DFT results

1. Ca/Zr co-substituted wurtzite GaN with cation-site fractions of 8.33% Ca and 8.33% Zr, (0001) film at 0% biaxial strain, one quasi-random Ga40Ca4Zr4N48 cell, single domain: DFT (LDA) (remark: the same calculation in r2SCAN+rVV10 missed its lab check) clamped-film piezoelectric coefficient d33,f along the film normal 4.04 pm/V
2. Ce-alloyed polar Pca2₁ HfO2 with Ce on 6.25% of cation sites, (111) film at -3% biaxial strain, one quasi-random Hf30Ce2O64 cell, single domain, axis 1 the long one and 3 along the polarization as counted from fluorite: DFT-PBEsol (remark: not checked against measurements) clamped-film piezoelectric coefficient d33,f along the film normal -4.13 pm/V
3. orthorhombic Pca2₁ Hf0.5Zr0.5O2, (111) film at +1% biaxial strain, one quasi-random Hf16Zr16O64 cell, single domain, axis 1 the long one and 3 along the polarization as counted from fluorite: DFT-r2SCAN (remark: not checked against measurements) clamped-film piezoelectric coefficient d33,f along the film normal -2.01 pm/V
4. polar o-ZrO2 with 3.12% of the cations replaced by Mg and 1.56% of the O sites left vacant as compensation, (111) film at -1% biaxial strain, one quasi-random Zr31MgO63 cell, single domain, axis 1 the long one and 3 along the polarization as counted from fluorite: DFT (LDA) (remark: not checked against measurements) clamped-film piezoelectric coefficient d33,f along the film normal -2.31 pm/V
5. Ti-alloyed polar Pca2₁ Hf0.5Zr0.5O2 with Ti on 6.25% of cation sites, (001) film at -3% biaxial strain, one quasi-random Hf15Zr15Ti2O64 cell, single domain, axis 1 the long one and 3 along the polarization as counted from fluorite: DFT (LDA) (remark: not checked against measurements; functionals disagree widely) clamped-film piezoelectric coefficient d33,f along the film normal -1.41 pm/V
6. wurtzite Al0.67Sc0.33N with La on 8.33% of the cation sites, (0001) film at -3% biaxial strain, one quasi-random Al28Sc16La4N48 cell, single domain: DFT (LDA) (remark: the same calculation in r2SCAN+rVV10 missed its lab check) clamped-film piezoelectric coefficient d33,f along the film normal 7.96 pm/V
7. Al0.75Sc0.25N (wurtzite), La content 16.7% of cation sites, (0001) film at +1% biaxial strain, one quasi-random Al28Sc12La8N48 cell, single domain: DFT (LDA) (remark: the same calculation in r2SCAN+rVV10 missed its lab check) clamped-film piezoelectric coefficient d33,f along the film normal 13.91 pm/V
8. polar o-HfO2 with 6.25% of the cations replaced by Nd and 1.56% of the O sites left vacant as compensation, (111) film at -2% biaxial strain, one quasi-random Hf30Nd2O63 cell, single domain, axis 1 the long one and 3 along the polarization as counted from fluorite: DFT-r2SCAN (remark: not checked against measurements) clamped-film piezoelectric coefficient d33,f along the film normal -4.41 pm/V
9. Ti-alloyed polar Pca2₁ HfO2 with Ti on 6.25% of cation sites, (001) film at +1% biaxial strain, one quasi-random Hf30Ti2O64 cell, single domain, axis 1 the long one and 3 along the polarization as counted from fluorite: DFT-PBEsol (remark: not checked against measurements) clamped-film piezoelectric coefficient d33,f along the film normal -5.70 pm/V
10. AlN (wurtzite), Y content 16.7% of cation sites, (0001) film at +1% biaxial strain, one quasi-random Al40Y8N48 cell, single domain: DFT (LDA) (remark: the same calculation in r2SCAN+rVV10 missed its lab check) clamped-film piezoelectric coefficient d33,f along the film normal 8.43 pm/V
11. wurtzite AlN with In on 33.3% of the cation sites, (0001) film at -1% biaxial strain, one quasi-random Al32In16N48 cell, single domain: r²SCAN+rVV10 (remark: this method missed its lab check) clamped-film piezoelectric coefficient d33,f along the film normal 3.23 pm/V
12. polar o-Hf0.5Zr0.5O2 with 12.5% of the cations replaced by Sc and 3.12% of the O sites left vacant as compensation, (001) film at 0% biaxial strain, one quasi-random Hf14Zr14Sc4O62 cell, single domain, axis 1 the long one and 3 along the polarization as counted from fluorite: DFT-r2SCAN (remark: not checked against measurements; functionals disagree widely) clamped-film piezoelectric coefficient d33,f along the film normal -1.38 pm/V
13. AlN (wurtzite), La content 8.33% of cation sites, (0001) film at +3% biaxial strain, one quasi-random Al44La4N48 cell, single domain: DFT-PBEsol (remark: the same calculation in r2SCAN+rVV10 missed its lab check) clamped-film piezoelectric coefficient d33,f along the film normal 9.72 pm/V
14. polar o-Hf0.5Zr0.5O2 with 12.5% of the cations replaced by Ga and 3.12% of the O sites left vacant as compensation, (001) film at -2% biaxial strain, one quasi-random Hf14Zr14Ga4O62 cell, single domain, axis 1 the long one and 3 along the polarization as counted from fluorite: DFT (LDA) (remark: not checked against measurements) clamped-film piezoelectric coefficient d33,f along the film normal -4.05 pm/V
15. orthorhombic HfO2 (Pca21, No. 29) with 12.5% of its cations replaced by Al, one (001) cation plane being filled before the adjacent one is started, and 3.12% of its O sites left vacant to balance the charge, stress-free, Hf28Al4O62 cell, single domain, axis 1 the long one and 3 along the polarization as counted from fluorite: DFT (LDA) (remark: not checked against measurements) d33,f (clamped film, along c) -2.78 pm/V
16. polar o-HfO2 with 6.25% of the cations replaced by Sc and 1.56% of the O sites left vacant as compensation, (111) film at 0% biaxial strain, one quasi-random Hf30Sc2O63 cell, single domain, axis 1 the long one and 3 along the polarization as counted from fluorite: r²SCAN+rVV10 (remark: not checked against measurements) clamped-film piezoelectric coefficient d33,f along the film normal -1.35 pm/V
17. Ca/Ta co-substituted wurtzite AlN with cation-site fractions of 33.3% Ca and 16.7% Ta, stress-free, one quasi-random Al24Ca16Ta8N48 cell, single domain: DFT-PBEsol (remark: the same calculation in r2SCAN+rVV10 missed its lab check; functionals disagree widely) d33,f (clamped film, along c) 19.10 pm/V
18. polar orthorhombic (Pca21) HfO2 with La on 12.5% of the cation sites and compensating vacancies on 3.12% of the O sites, with the dopants clustered on neighbouring sites, stress-free, Hf28La4O62 cell, single domain, axis 1 the long one and 3 along the polarization as counted from fluorite: DFT-r2SCAN (remark: not checked against measurements; the polar phase is strongly distorted; functionals disagree widely) d33,f (clamped film, along c) -2.25 pm/V
19. polar o-HfO2 with 12.5% of the cations replaced by Sc and 3.12% of the O sites left vacant as compensation, (111) film at +2% biaxial strain, one quasi-random Hf28Sc4O62 cell, single domain, axis 1 the long one and 3 along the polarization as counted from fluorite: DFT (LDA) (remark: not checked against measurements) clamped-film piezoelectric coefficient d33,f along the film normal 1.12 pm/V
20. polar orthorhombic (Pca21) ZrO2 with Bi on 12.5% of the cation sites and compensating vacancies on 3.12% of the O sites, stress-free, one quasi-random Zr28Bi4O62 cell, single domain, axis 1 the long one and 3 along the polarization as counted from fluorite: DFT (LDA) (remark: not checked against measurements) d33,f (clamped film, along c) -5.70 pm/V
21. Al0.75Sc0.25N (wurtzite), Y content 16.7% of cation sites, (0001) film at +1% biaxial strain, one quasi-random Al28Sc12Y8N48 cell, single domain: DFT (LDA) (remark: the same calculation in r2SCAN+rVV10 missed its lab check) clamped-film piezoelectric coefficient d33,f along the film normal 19.50 pm/V
22. orthorhombic Pca2₁ HfO2, (011) film at -1% biaxial strain, single domain, axis 1 the long one and 3 along the polarization as counted from fluorite: DFT (LDA) (remark: not checked against measurements) clamped-film piezoelectric coefficient d33,f along the film normal -0.94 pm/V
23. GaN (wurtzite), Sc content 33.3% of cation sites, (0001) film at +1% biaxial strain, one quasi-random Ga32Sc16N48 cell, single domain: r²SCAN+rVV10 (remark: this method missed its lab check) clamped-film piezoelectric coefficient d33,f along the film normal 10.03 pm/V
24. wurtzite GaN with La on 16.7% of the cation sites, (0001) film at 0% biaxial strain, one quasi-random Ga40La8N48 cell, single domain: DFT-PBEsol (remark: the same calculation in r2SCAN+rVV10 missed its lab check) clamped-film piezoelectric coefficient d33,f along the film normal 3.61 pm/V